DFT results

According to r2SCAN, tetragonal Ga₄Co₅Cr in P4/mmm has a DOS near EF (about ±0.2 eV) of 0.448 states/eV per atom, a spin polarization near the Fermi level of 30.77 % and a maximum local spin moment of 1.753 μ_B.
According to PBEsol+SOC, the (101) surface of U2N2Te in I4/mmm (3.7 Å film) has a DOS near EF (about ±0.2 eV) of 2.159 states/eV per atom, a maximum local spin moment of 1.538 μ_B and a largest magnitude of the atomic orbital moment μL of 2.642 μ_B.
At the PBEsol level, the (10-10) surface of Hf2As in P-62m (18.7 Å film) shows a DOS near EF (about ±0.2 eV) of 0.636 states/eV per atom.
According to vdW-DF-cx, monoclinic Zn₅AuNi₆(001) surface in P2/m (12.5 Å thick) (remark: doubtful: the cells may differ in a second way, such as a distortion that only some of them made, so their differences needn't come from the stated change) has a DOS near EF (about ±0.2 eV) of 0.458 states/eV per atom.
According to HSE06, orthorhombic Al₃Ag₇ in Pmm2 (remark: doubtful) has a DOS near EF (about ±0.2 eV) of 0.237 states/eV per atom.
At the MS0 level, tetragonal AlIn₄P₄Sb(100) surface in I4̄m2 (6.3 Å thick) shows a DOS near EF (about ±0.2 eV) of 0.105 states/eV per atom.
At the vdW-DF-C09 level, tetragonal CuAg₄(110) surface in I4/m (13.4 Å thick) shows a DOS near EF (about ±0.2 eV) of 0.279 states/eV per atom.
According to LDA, hcp Ni(112̄0) surface (3.7 Å thick) has a DOS near EF (about ±0.2 eV) of 1.834 states/eV per atom, a spin polarization near the Fermi level of -80.16 % and a maximum local spin moment of 0.744 μ_B.
According to SG4, tetragonal Zr₂MgAs₂ in P4/mbm has a DOS near EF (about ±0.2 eV) of 0.529 states/eV per atom.
According to HSE06, tetragonal FeNi(001) surface in I4₁/amd (12.4 Å thick) (remark: doubtful) has a DOS near EF (about ±0.2 eV) of 0.204 states/eV per atom and a spin polarization near the Fermi level of -7.90 %.
At the HSE06 level, monoclinic Al₄CuPt(100) surface in C2/m (6.7 Å thick) shows a DOS near EF (about ±0.2 eV) of 0.454 states/eV per atom.
At the r²SCAN+SOC level, LaRu2Si2N in I4/mmm shows a DOS near EF (about ±0.2 eV) of 0.239 states/eV per atom.
At the r²SCAN+SOC level, orthorhombic Ru₂BaGe₂ in Fddd shows a DOS near EF (about ±0.2 eV) of 0.272 states/eV per atom.
At the LDA level, a nanosheet of orthorhombic SnZrSSe₃ in Pmn2₁ (1-layer) shows a DOS near EF (about ±0.2 eV) of 0.184 states/eV per atom.
According to PBEsol, a (110) surface slab of SnPd₂Tb (slab thickness of about 10 Å) has a DOS near EF (about ±0.2 eV) of 2.395 states/eV per atom, a spin polarization near the Fermi level of -74.57 % and a maximum local spin moment of 5.859 μ_B.
At the LDA level, tetragonal IrZrBa in P4/nmm shows a DOS near EF (about ±0.2 eV) of 0.988 states/eV per atom.
According to r²SCAN+SOC, orthorhombic AlPtCa(010) surface in Pbcm (3.8 Å thick) has a DOS near EF (about ±0.2 eV) of 0.626 states/eV per atom.
At the r2SCAN level, the (100) surface of BaNi2Ga2 in I4/mmm (8.3 Å film) shows a DOS near EF (about ±0.2 eV) of 0.584 states/eV per atom.
At the rVV10 level, a nanosheet of monoclinic Mo₂NbTa₂S₁₀ in Cm (1-layer) shows a DOS near EF (about ±0.2 eV) of 0.477 states/eV per atom.
According to r2SCAN, Ag3Sn in P63/mmc has a DOS near EF (about ±0.2 eV) of 0.258 states/eV per atom.
At the PBEsol level, tetragonal La₄Ba₂Sb₃O₂(101) surface in I4/mmm (4.8 Å thick) shows a DOS near EF (about ±0.2 eV) of 1.177 states/eV per atom.
According to HSE06, monoclinic Pt₂La₃Si₄ in C2/m has a DOS near EF (about ±0.2 eV) of 0.398 states/eV per atom.
At the r²SCAN+SOC level, tetragonal AgLa₃Mg₂(110) surface in P4/mmm (11.0 Å thick) shows a DOS near EF (about ±0.2 eV) of 1.069 states/eV per atom.
At the LDA level, tetragonal GaAuCa₂(110) surface in P4/mmm (7.6 Å thick) shows a DOS near EF (about ±0.2 eV) of 0.708 states/eV per atom.